HSE06 (relaxed in HSE06) run on O interstitial in amorphous Ga-Zn-O (Ga:Zn = 1:2), at a site where it rests at charge 0 as a peroxide ion, with O bonded to Ga at 1.97 Å, Zn at 2.29 Å, and O bonded to Zn at 2.05 Å, Ga at 2.11 Å, Zn at 2.21 Å, Fermi level at the conduction band minimum, against ½O2 (remark: a learned potential made the glass; not checked against measurements, and a related check on crystals missed; one site in one model) finished: energy of formation for charge state 0 = 0.52 eV, energy of formation for charge state -1 = -0.27 eV, energy of formation for charge state -2 = -1.72 eV
optB88-vdW//rev-vdW-DF2 run on HCOO* on Ir(111) at an EtCp precoverage of 1.9 nm⁻², supercell area of 1.61 nm² (remark: the same calculation in rev-vdW-DF2 missed its lab check on clean surfaces) finished: formation energy referenced to gas-phase H2O, CH4 and H2 = 1.04 eV
HSE06 run on near-interfacial interstitial H in a stack of nitrided SiO2 on the polar faces of 4H-SiC, 0.2 Å into the amorphous SiO2 from interface 2, the C face, (000-1), of 4H-SiC against nitrided SiO2, bonded to 1 N at charge +1, bonded to 1 C at charge -1, Fermi level at the VBM of 4H-SiC, against H2 molecules (remark: one site in one model; includes a wider rearrangement of the stack; its rebonding leaves an atom further out short of a bond; not checked against measurements) finished: formation energy for a defect charge of 0 = 0.15 eV, formation energy for a defect charge of -1 = 1.64 eV
r²SCAN+rVV10//rev-vdW-DF2 run on Hf(CpH)Cl adsorbed on Hf/N-terminated HfN(100) (remark: the same calculation in rev-vdW-DF2 missed its lab check) finished: formation energy relative to Hf(s), CH4(g), HCl(g) and H2(g) = 2.58 eV
HISS run on N on O's site near the interface of amorphous HfO2 on amorphous SiO2, 0.7 Å into the amorphous HfO2 from interface 1, at a site bonded to 1 Hf + 1 Si, Fermi level at the VBM of amorphous HfO2, against N2 molecules and O2 molecules (remark: one site in one model; not checked against measurements) finished: formation energy for a defect charge of +1 = 3.51 eV, formation energy for a defect charge of 0 = 5.58 eV, formation energy for a defect charge of -1 = 7.81 eV
r²SCAN run on interstitial-type O defect near the interface of an orthorhombic Hf0.5Zr0.5O2(100) layer on non-crystalline Al2O3, 4.7 Å into the orthorhombic Hf0.5Zr0.5O2 from interface 2, bonded to 1 Hf + 2 Zr at charge 0, bonded to 2 Hf + 2 Zr at charge -2, Fermi level at the VBM of orthorhombic Hf0.5Zr0.5O2, against O2 molecules (remark: one site in one model; the defect moves or rebonds away from this site; not checked against measurements) finished: formation energy for a defect charge of 0 = 1.47 eV
RPBE//rev-vdW-DF2 run on CH2(ads) on Rh(111) precovered with cyclopentadienyl (Cp) groups at 1.9 per nm², supercell area of 1.57 nm² (remark: the same calculation in rev-vdW-DF2 missed its lab check on clean surfaces) finished: formation energy w.r.t. CH4(g) + H2(g) = 1.31 eV
HSE06 run on O_i near the SiO2/Al0.25Ga0.75N interface, both polar faces of Al0.25Ga0.75N, 0.4 Å into the amorphous SiO2 from interface 2, the N face, (000-1), of Al0.25Ga0.75N against SiO2, bonded to 1 N + 1 Si at charge +1, bonded to 1 Al + 1 Ga + 1 Si at charge -2, Fermi level at the VBM of Al0.25Ga0.75N, against O2 molecules (remark: one site in one model; not converged with the cell's size; not checked against measurements) finished: formation energy for a defect charge of -2 = 6.16 eV
HSE06 run on an O vacancy near the interface of SiO2 on Si(110), 2.6 Å into the amorphous SiO2 from interface 2, at a site bonded to 2 Si, Fermi level at the VBM of Si, against O2 molecules (remark: one site in one model; its rebonding leaves an atom further out short of a bond; not checked against measurements) finished: formation energy for a defect charge of +2 = 5.89 eV
optB88-vdW//rev-vdW-DF2 run on Ta(NH3)Cp(CO)3 adsorbed on N-terminated ε-TaN(10-11) (remark: the same calculation in rev-vdW-DF2 missed its lab check; some starts fell apart, so it may be short-lived) finished: ΔE_f (vs. Ta(s), CH4(g), H2O(g), NH3(g), H2(g)) = 5.66 eV
optB88-vdW//rev-vdW-DF2 run on Ru(cyclo[CCHCHCHCH])* on Al/Ru-terminated RuAl(110) (remark: the same calculation in rev-vdW-DF2 missed its lab check; an adsorbate's ring lies on the surface, and has nearly left its metal) finished: formation energy referenced to solid Ru and gas-phase CH4 and H2 = 5.52 eV
HSE06 run on O vacancy near the interface of a ZrO2 and SiO2 bilayer on Si(001), ZrO2 outermost, 1.8 Å into the amorphous ZrO2 from interface 3, the second interface of SiO2 with ZrO2, at a site bonded to 3 Zr, Fermi level at the VBM of Si, against O2 molecules (remark: one site in one model; a lower structure may be missing; not checked against measurements) finished: formation energy for a defect charge of +2 = 4.19 eV
optB88-vdW//rev-vdW-DF2 run on adsorbed SiH2I on Si-terminated NiSi2(111) carrying 15.6 pre-adsorbed Ni per nm², supercell area of 1.15 nm² (remark: the same calculation in rev-vdW-DF2 missed its lab check on clean surfaces) finished: formation energy referenced to gas-phase SiH4, HI and H2 = -2.66 eV, adsorption energy relative to that on the clean surface (positive = destabilized) = -1.03 eV
r²SCAN run on Ga on Al's site near the interface of amorphous Al2O3 on amorphous In3GaZn2O8, 0.3 Å into the amorphous In3GaZn2O8 from interface 1, at a site bonded to 5 O, Fermi level at the VBM of amorphous In3GaZn2O8, against α-Ga and fcc Al (remark: one site in one model; not checked against measurements) finished: formation energy for a defect charge of 0 = 2.93 eV
r²SCAN+rVV10//rev-vdW-DF2 run on adsorbed CHCHCHCHCHCCHCH on the Al/Cu-terminated (001) facet of the η2 phase of CuAl (lattice parameters a > c > b) (remark: the same calculation in rev-vdW-DF2 missed its lab check) finished: formation energy w.r.t. CH4(g) + H2(g) = 10.51 eV
HSE06 run on near-interface V_Ga at Al2O3/In0.5Ga0.5As(110), 1.0 Å into the In0.5Ga0.5As from interface 1, the upper (110) face of In0.5Ga0.5As against Al2O3, at a site bonded to 3 As + 1 O, Fermi level at the VBM of In0.5Ga0.5As, against α-Ga (remark: one site in one model; includes a wider rearrangement of the stack; a hybrid's energy for a metal is a doubtful reference; not checked against measurements) finished: formation energy for a defect charge of 0 = 2.26 eV, formation energy for a defect charge of -3 = 4.08 eV
RPBE//rev-vdW-DF2 run on Ni(C2H4)Cl on Al-terminated NiAl(100) (remark: the same calculation in rev-vdW-DF2 missed its lab check) finished: formation energy relative to Ni(s), CH4(g), HCl(g) and H2(g) = -0.47 eV
RPBE//rev-vdW-DF2 run on CH2CH2I adsorbed on Ru(0001) with an F precoverage of 11.8 nm⁻², supercell area of 1.02 nm² (remark: the same calculation in rev-vdW-DF2 missed its lab check on clean surfaces) finished: formation energy referenced to gas-phase CH4, HI and H2 = 3.69 eV
HISS run on single O vacancy near where noncrystalline Al2O3 meets the (11-20) face of ZnO, 4.2 Å from interface 2 on the amorphous Al2O3 side, site bound to 3 Al, Fermi energy at the ZnO valence band edge, chemical potential from molecular O2 (remark: one site in one model; not converged with the cell's size; a lower structure may be missing; not checked against measurements) finished: formation energy for a defect charge of +2 = -2.22 eV
HISS run on interstitial H near the Si(111)/Si3N4 interface, interface 1, 2.4 Å into the Si, coordinated by 1 Si in charge state +1 and 1 Si in charge state -1, Fermi level at the valence-band maximum of Si, relative to the H2 molecule (remark: one site in one model; not checked against measurements) finished: formation energy for a defect charge of +1 = -0.58 eV, formation energy for a defect charge of 0 = 1.33 eV, formation energy for a defect charge of -1 = 2.60 eV
r²SCAN+rVV10//rev-vdW-DF2 run on cyclo[CCHCHCHCH] adsorbed on Si-terminated PtSi(011) (axes b < a < c) precovered with 15.8 Si per nm², 1.58 nm² cell (remark: the same calculation in rev-vdW-DF2 missed its lab check on clean surfaces; the surface itself rearranges; the search may have missed a lower arrangement of the layer) finished: formation energy w.r.t. CH4(g) + H2(g) = 5.85 eV, adsorption energy relative to that on the clean surface (positive = destabilized) = -0.04 eV
HISS run on extra O atom at an interstitial site near the amorphous HfO2/amorphous In3GaZn2O8 interface, on the a-In3GaZn2O8 side, 5.4 Å from interface 2, bonds: 2 O at charge +2, 2 In and 1 Zn at charge -2, Fermi level at the valence band maximum of a-In3GaZn2O8, chemical potential from O2 molecules (remark: one site in one model; its depth differs with its charge; not checked against measurements) finished: formation energy for a defect charge of +2 = -1.22 eV, formation energy for a defect charge of +1 = 0.07 eV
rev-vdW-DF2 run on CH3NH on θ-CuAl2(101), Al/Cu termination (remark: this method missed its lab check) finished: formation energy referenced to gas-phase CH4, NH3 and H2 = -0.05 eV
HISS run on interstitial O near the Si(001)/HfSiO4 interface, 0.5 Å into the Si from interface 2, the lower (001) face of Si against HfSiO4, bonded to 3 Si at charge +2, bonded to 2 Si at charge -2, Fermi level at the VBM of Si, against O2 molecules (remark: one site in one model; not checked against measurements) finished: formation energy for a defect charge of 0 = -4.22 eV
r²SCAN run on extra C atom at an interstitial site near the amorphous Al2O3/amorphous InGaZn4O7 interface, 5.7 Å into the amorphous InGaZn4O7 from interface 2, bonded to 3 O at charge +4, bonded to 1 In + 2 O at charge +2, Fermi level at the VBM of amorphous InGaZn4O7, against graphite (remark: one site in one model; includes a wider rearrangement of the stack; not converged with the cell's size; an unsure charge correction; its depth differs with its charge; not checked against measurements) finished: formation energy for a defect charge of +4 = -3.76 eV
optB88-vdW//rev-vdW-DF2 run on single H atom bound to the Al/Rh-terminated RhAl(110) slab already carrying 15.8 extra Rh adatoms per nm², supercell area of 1.01 nm² (remark: the same calculation in rev-vdW-DF2 missed its lab check on clean surfaces) finished: formation energy w.r.t. H2 gas = -0.57 eV, adsorption energy relative to that on the clean surface (positive = destabilized) = -0.14 eV
optB88-vdW//rev-vdW-DF2 run on SiH2I/NbSi2(10-12) (Si termination, N(CH3)2 precoverage 3.9 nm⁻²), supercell area of 1.53 nm² (remark: the same calculation in rev-vdW-DF2 missed its lab check on clean surfaces; the layer rearranges into a higher form than its reference, and a lower one may exist) finished: formation energy referenced to gas-phase SiH4, HI and H2 = -1.25 eV
DD-PBE0 run on F dopant at the O site of amorphous In-Zn-O with cation ratio In:Zn = 1:3, O site whose first shell was Zn (1.95, 1.99, 2.04 Å) and In (2.08 Å), electron chemical potential at the CBM, atomic chemical potentials set by ½F2 and ½O2 (remark: a learned potential made the glass; not checked against measurements; one site in one model; may include the glass's own relaxation; includes a lasting rearrangement of the glass) finished: energy of formation for charge state +1 = -1.32 eV
r²SCAN run on substitutional fluorine impurity (F_O) in amorphous InGaZnO4 prepared by melt quenching at 3 K/ps, relative to half a molecule each of F2 and O2, electron chemical potential at the CBM, O site originally bonded to Ga at 1.89, 1.89 and 1.92 Å (remark: a learned potential made the glass; not checked against measurements; one site in one model; includes a lasting rearrangement of the glass) finished: energy of formation for charge state +1 = -1.57 eV
r²SCAN+rVV10 run on extra oxygen atom in an interstitial position near the boundary between HfO2 (amorphous) and WS2 (monolayer), 0.3 Å into the monolayer WS2 from interface 1, bonded to 3 Hf at charge +1, bonded to 3 Hf at charge -2, Fermi level at the VBM of monolayer WS2, against O2 molecules (remark: one site in one model; the defect moves or rebonds away from this site; its depth differs with its charge; not checked against measurements) finished: formation energy for a defect charge of +1 = 0.49 eV
HISS run on extra Li atom at an interstitial site near the amorphous Al2O3/amorphous InGa3Zn2O8 interface, 0.6 Å into the amorphous Al2O3 from interface 2, bonded to 1 Al + 5 O at charge +1, Fermi level at the VBM of amorphous InGa3Zn2O8, against bcc Li (remark: one site in one model; a hybrid's energy for a metal is a doubtful reference; not checked against measurements) finished: formation energy for a defect charge of +1 = -4.75 eV
HSE06 run on interstitial H near the interface of amorphous Al2O3 on amorphous SiO2, 2.6 Å into the amorphous Al2O3 from interface 1, bonded to 1 O at charge +1, bonded to 2 Al at charge -1, Fermi level at the VBM of amorphous Al2O3, against H2 molecules (remark: one site in one model; includes a wider rearrangement of the stack; the H stays a proton, with its electrons on the stack's own atoms; not checked against measurements) finished: formation energy for a defect charge of 0 = 1.72 eV